formula & space group & case & experiment & method & remark & result \\
\hline
In4BNP4 & Cm & - & - & r²SCAN+SOC & doubtful: it includes the strain energy of another functional's geometry & ΔHf -0.15 eV/atom \\
YFBr2 & P6_3/mmc, #194 & - & - & PET-MAD-S 1.6+D3(BJ) (machine-learned potential) & - & lowest zone-center optical phonon frequency (negative if imaginary) 19.14 1/cm \\
Ti2RhPdGa2 & P-6m2, #187 & - & - & PET-OMAD-S (machine-learned potential) & - & lowest zone-center optical phonon frequency (negative if imaginary) 34.66 1/cm \\
YLu5WO12 & P1, #1 & - & - & r2SCAN meta-GGA & - & ρ_calc 9.081 g/cm3; mean nearest-neighbour distance 2.069 Å; lattice constant a 6.322 Å; b 6.344 Å; length of lattice vector c 6.358 Å; average bond length from Y to its 7 closest atoms 2.332 Å \\
Zr3MoIr2 & Cmmm, #65 & - & - & r2SCAN meta-GGA & - & lowest zone-center optical phonon frequency (negative if imaginary) 97.29 1/cm \\
Pd5Al3 & Cmmm, #65 & - & - & GGA-PBEsol & - & electronic DOS in a window of about ±0.2 eV centered on the Fermi energy 0.344 states/eV per atom; Voigt–Reuss–Hill shear modulus 70.99 GPa; Young's modulus (Voigt–Reuss–Hill average) 188.3 GPa; ν (Hill average) 0.326; longitudinal wave speed cL in a polycrystal 5.530 km s⁻¹; aggregate shear-wave velocity VS 2.808 km s⁻¹ \\
PbCl2 (lead chloride) & P2_1/m, #11 & - & PbCl2 (cotunnite, Pnma): density 5.9 g/cm³ & r2SCAN meta-GGA & - & lattice constant a 5.548 Å; b 4.514 Å; length of lattice vector c 7.521 Å; ρ_calc 5.166 g/cm3; mean nearest-neighbour distance 2.894 Å; average bond length from Pb to its 7 closest atoms 2.977 Å \\
ordered SrS0.5Te0.5 & R-3m, #166 & - & - & GGA-PBEsol & - & theoretical band gap 1.45 eV \\
V8MoWAl2 & I4/mmm & - & - & GGA-PBEsol & - & bulk modulus B0 191 GPa \\
Lu2BiSbO6 & R3 & -0.5% biaxial strain in the (0001) plane & - & SCAN0 & - & theoretical minimum vertical band gap 5.133 eV \\
TaPd2Al & P4/mmm, #123 & (001) plane strained biaxially by +2% & - & PET-OMat-S (machine-learned potential) & - & lowest zone-center optical phonon frequency (negative if imaginary) 103.4 1/cm \\
GeInSbSe & P3m1, #156 & at the lattice parameters of GeGaSbSe & - & r²SCAN+D3(BJ) & - & mean nearest-neighbour distance 2.596 Å; mean distance d_avg of the 4 nearest atoms from the In site 2.609 Å \\
TaNi2Si2 & I4/mmm, #139 & - & - & r2SCAN meta-GGA & - & volume per atom 12.6 Å³ per atom \\
Ti2N (dititanium nitride) & P-3m1, #164 & +1.2% shear, axes [11-20] and [1-100] & - & HSE03 & - & electronic DOS in a window of about ±0.2 eV centered on the Fermi energy 0.775 states/eV per atom; ⟨vF⟩ 2.775 10⁵ m/s; energy difference ΔE with respect to the unstrained lattice 0.960 meV per atom; tangential stress 2.065 GPa \\
VReS3Se & P3m1, #156 & - & - & HSE06+D3(BJ) & - & Voigt–Reuss–Hill shear modulus 58.72 GPa; Young's modulus (Voigt–Reuss–Hill average) 138.7 GPa; single-crystal elastic constant C11 198.0 GPa; single-crystal elastic constant C12 24.01 GPa; single-crystal elastic constant C13 26.06 GPa; single-crystal elastic constant C33 120.4 GPa \\
ordered Ba0.5Ca0.5N2 & C2, #5 & (001) plane strained biaxially by -1% & - & MS-PBEl & - & electronic DOS in a window of about ±0.2 eV centered on the Fermi energy 0.478 states/eV per atom \\
ordered In0.4Ga0.2Al0.4Sb & I-4m2, #119 & - & - & r2SCAN meta-GGA & doubtful & static dielectric constant κ 14.7 \\
ScAuSi & F-43m & - & - & AM05 & - & ΔHf -0.70 eV/atom \\
CaMnF6 & R-3, #148 & uniaxial ε_[0001] = -4.5%, ε⊥ = 0 & - & SevenNet-l3i5 (machine-learned potential) & - & energy difference ΔE with respect to the unstrained lattice 2.766 meV per atom; stress along the uniaxial loading direction (positive for tension) -1.179 GPa \\
Ti3Ru3BP2 & P-62m, #189 & - & - & r²SCAN+SOC & - & electronic DOS in a window of about ±0.2 eV centered on the Fermi energy 0.630 states/eV per atom \\
LiLuTe2 & R-3m, #166 & - & - & HSE06 hybrid DFT & - & CBM effective mass 0.36 m0 \\
MgIn2S4 (magnesium indium sulfide) & P-42m, #111 & - & MgIn2S4 (spinel, Fd-3m): density 4.132 g/cm³ (X-ray density) & HSE06 hybrid DFT & - & ρ_calc 3.559 g/cm3; mean nearest-neighbour distance 2.463 Å; lattice constant a 5.579 Å; length of lattice vector c 5.730 Å; mean distance d_avg of the 3 nearest atoms from the S site 2.469 Å \\
Ag2ZnSiSTe3 & Cm, #8 & - & - & PET-OMAD-S (machine-learned potential) & - & ΔHf -0.17 eV/atom \\
Sc3SnO & Pm-3m, #221 & - & - & GGA-PBEsol & - & electronic DOS in a window of about ±0.4 eV centered on the Fermi energy 0.946 states/eV per atom \\